crystal & symmetry & method & average DOS within approximately ±0.4 eV of the Fermi level [states/eV per atom] \\
\hline
CuPtTi4 & Cmmm & HSE06 & 0.545 \\